First-principles data

The boron vacancy in cubic boron nitride (charge 0, spin 3/2, about Td symmetry, nucleus: B with 4 N at 1.52 to 1.58 Å, 1.52 Å from the atom with the most spin, mean of 12 alike) was studied in r²SCAN on HSE06 geometries (remark: the sign means little, as η is near 1), where its nuclear quadrupole coupling constant of ¹¹B equals -0.35 MHz.